Simulation summary

Formula  Symmetry  Method  Result
monoclinic La2Ir2Al  C2/c, monoclinic  DFT (r2SCAN)  interband ε2 (0.5 eV) 77; interband ε2 (0.75 eV) 49; interband ε2 (1 eV) 37; interband ε2 (1.25 eV) 29; interband ε2 (1.5 eV) 25; interband ε2 (2 eV) 17
tetragonal HfFe2Pd9  P4/mmm, tetragonal  DFT (r2SCAN)  bulk modulus 187 GPa
La2PdO4  P4/ncc  hybrid DFT (HSE06)  calculated least direct gap 3.26 eV; calculated band gap with spin-orbit coupling 3.23 eV
C15H13Cl2N3O5Pt  P-1  r2SCAN+rVV10  mean Bader basin volume (N) 10.6 Å³; mean Bader basin volume (H) 5.3 Å³; mean Bader basin volume (Pt) 18.4 Å³; mean Bader basin volume (C) 10.3 Å³; mean Bader basin volume (O) 18.4 Å³; mean Bader basin volume (Cl) 17.7 Å³